Simulation summary

[scalar-relativistic LDA] free pair of neutral indium and tin atoms, b = 0 trajectory on the lowest electronic state found, as a function of relative translational energy (remark: not checked against measurements): distance of closest approach (at 1 eV) = 2.039 Å, distance of closest approach (at 3 eV) = 1.929 Å, distance of closest approach (at 10 eV) = 1.731 Å, distance of closest approach (at 30 eV) = 1.498 Å, distance of closest approach (at 100 eV) = 1.229 Å, distance of closest approach (at 300 eV) = 0.983 Å
[scalar-relativistic CCSD(T)] free pair of neutral beryllium and arsenic atoms, b = 0 trajectory on the lowest electronic state found, as a function of relative translational energy (remark: not checked against measurements): distance of closest approach (at 1000 eV) = 0.3123 Å, distance of closest approach (at 3000 eV) = 0.1878 Å
[scalar-relativistic ωB97M-V] free pair of neutral chlorine and hafnium atoms, b = 0 trajectory on the lowest electronic state found, as a function of relative translational energy (remark: not checked against measurements; lacks spin-orbit coupling, which matters here): distance of closest approach (at 1 eV) = 1.728 Å, distance of closest approach (at 3 eV) = 1.672 Å, distance of closest approach (at 10 eV) = 1.537 Å, distance of closest approach (at 30 eV) = 1.335 Å, distance of closest approach (at 100 eV) = 1.061 Å
[scalar-relativistic ωB97M-V] an isolated pair of neutral Pt atoms, lowest electronic state found, head-on collision, by centre-of-mass energy (remark: not checked against measurements): distance of closest approach (at 300 eV) = 1.019 Å, distance of closest approach (at 1000 eV) = 0.783 Å, distance of closest approach (at 3000 eV) = 0.591 Å